Calculated properties

At the GGA-PBE level, monoclinic PtP₂ (space group #15) (on the lattice of NiP2) shows a lowest optical phonon at the zone centre (negative if imaginary) of 95.77 cm⁻¹.